DFT results

crystal & symmetry & case & theory & remark & result \\
\hline
gas-phase DEA reaction GaClBr + e⁻ → GaCl + Br⁻ & - & - & ωB97M-V//ωB97X-D3(BJ) & not checked against measurements & thermochemical threshold energy at 0 K -1.87 eV \\
amorphous In-Ga-Zn-O (In:Ga:Zn = 1:3:2) & - & O atom (bonded to 1 In, 2 Ga and 1 Zn; 3.47 Å from the defect) at interstitial H (charge -1; as a hydroxyl; nearest metals Ga at 2.4 Å, Ga at 2.5 Å, Ga at 2.5 Å, Ga at 2.7 Å and In at 3.3 Å) & LAK on r2SCAN geometries & such values missed their lab check; a learned potential made the glass; it may ionize in a larger cell; metals trap two of the electrons, and in HSE06 such forms are almost never as stable as charge +1; the sign means little, as η is near 1 & quadrupole coupling C_Q of ¹⁷O -3.02 MHz \\
hydrogenated amorphous silicon carbonitride (SiCN:H) with 39% H (modelled as Si36N22C28H54) & - & reaction Si-N + H2O → Si-OH + H-N of one molecule with one Si-N bond, at one 1.72 Å bond picked as typical, with the attacked Si bonded to 3 N and 1 C, and the leaving N to 1 H and 2 Si at angles of 118° and 128° to the bond & PBE0-D3(BJ) on r2SCAN+rVV10 geometries & not checked against measurements; the glass is a bond-switching model & energy of the molecule beside the bond before it reacts (relative to the free gas and the empty glass) -0.23 eV \\
gaseous (tert-butyl)arsine (AsH2(tBu)) & - & C atom (bonded to 3 H and C; one of 3 alike), single molecule in vacuum & r2SCAN+rVV10 & - & shortest bond length C-H 1.09 Å; longest bond length C-H 1.10 Å; bond length C-C 1.53 Å \\
m-ZrO$_{2}$($\bar{1}$11) hydroxylated with 4.5 bridging OH nm⁻² & - & reaction MoCl5 → MoCl4* + Cl* at a full inhibitor layer of butylphosphonic acid (bound by BuPO3H2 + OH* → PC4H10O3* + H2O; 4.5 per nm²), less one molecule per cell,, surface cell area 1.33 nm² & rev-vdW-DF2//r2SCAN+rVV10 & not checked against measurements; a product has no bond to the surface, and might desorb; a surface atom is drawn up, over an unknown barrier; the reference layer relaxed to a lower form & reaction energy (from the separated reactants to the adsorbed products) -1.35 eV \\
α-cristobalite SiO2(101) with 4.9 single silanols per nm² & - & reaction O-Zr(NMe2)3* + NH3 → O-Zr(NH2)(NMe2)2* + HNMe2 (co-reactant's ligand exchange; following O-H* + Zr(NMe2)4 → O-Zr(NMe2)3* + HNMe2; the grafted Zr is bonded to one O and one OH of the surface), 1.63 nm² cell & RPBE//r2SCAN+rVV10 & r2SCAN+rVV10 missed its lab check on barriers; a barrierless path may exist; a lower path may exist; other bonds change too & reverse barrier (from the adsorbed products) 2.19 eV \\
amorphous Ga-Zn oxide (Ga:Zn = 5:1) & - & O atom (bonded to 3 Ga; 3.73 Å from the defect) at interstitial H (charge -1; as a hydroxyl; nearest metals Zn at 2.4 Å, Ga at 2.4 Å, Ga at 2.9 Å, Ga at 3.1 Å and Ga at 3.6 Å) & r2SCAN & not checked against measurements; a learned potential made the glass; metals trap two of the electrons, and in HSE06 such forms are almost never as stable as charge +1; includes a lasting rearrangement of the glass; without the cell's charged background, about 0.2 eV higher per unit of positive charge; with the core hole its sign may differ & initial-state O 1s binding-energy shift (relative to its element's mean in the defect-free film) -0.27 eV; initial-state O 1s binding-energy shift (relative to the same atom without the defect) 0.07 eV \\
alpha-quartz GeO$_{2}$ & P3$_{1}$21, #152 & fluorine atom occupying an oxygen lattice site, charge 0, spin 1/2, about C1 symmetry, nucleus: O with 2 Ge at 1.74 to 1.77 Å, 1.77 Å from the atom with the most spin & PBEsol on HSE06 geometries & this charge is never the stable one & isotropic ¹⁷O hyperfine coupling a -78.6 MHz; axial ¹⁷O hyperfine coupling b (A∥ = a + 2b) -19.5 MHz; quadrupole coupling eQVzz/h of ¹⁷O -6.52 MHz; net spin on the atom (in its Voronoi cell) 0.124 electrons \\
hafnon (HfSiO$_{4}$) & - & oxygen divacancy, charge -1, spin 1/2, about C1 symmetry, nucleus: Hf with 6 O at 2.13 to 2.58 Å, with the most spin & PBEsol on HSE06 geometries & hardly checked against measurements for such a metal; this charge is never the stable one; the orbital term is left out, and may be large; the isotropic part lacks core polarization & isotropic ¹⁷⁷Hf hyperfine coupling a -14.4 MHz; axial ¹⁷⁷Hf hyperfine coupling b (A∥ = a + 2b) -6.90 MHz \\
gaseous tetraethylgermane (GeEt4) & - & Ge atom (bonded to 4 C), single molecule in vacuum & HSE06 ΔSCF on r2SCAN+rVV10 geometries & a 3p hole stands in for the 3d one & core-level Ge 3d5/2 binding energy (from the vacuum level, calibrated to one measured line) 34.96 eV; core-level Ge 3d5/2 binding-energy shift (relative to Ge bonded to 4 H in gaseous GeH4) -1.89 eV \\
Ga-Zn-O in the amorphous phase (Ga:Zn at. ratio 1:2) & - & O atom (bonded to 2 Ga and 1 Zn; 2.72 Å from the defect) at an O vacancy holding one H (charge +1; as H on metal; the missing O was bonded to 2 Ga and 2 Zn; nearest metals Ga at 1.7 Å, Zn at 2.5 Å, Zn at 2.7 Å, Zn at 3.4 Å and Ga at 3.6 Å) & LAK on r2SCAN geometries & such values missed their lab check; a learned potential made the glass; includes a lasting rearrangement of the glass & quadrupole coupling C_Q of ¹⁷O 4.80 MHz \\
Pd$_{3}$S & Cmcm, #63 & r2SCAN-relaxed structure, b < c < a & r2SCAN & - & ballistic conductance per area (across the (111) plane) 0.247 ×10¹⁵ S/m² \\